Computed values

When Hf4VS6Se4 in P3m1 is calculated with optB88-vdW, the mean density of states in a window of roughly ±0.4 eV centred on E_F is 0.227 states/eV per atom, the spin polarisation near the Fermi level is 67.08 % and the maximum local spin moment is 1.223 Bohr magnetons.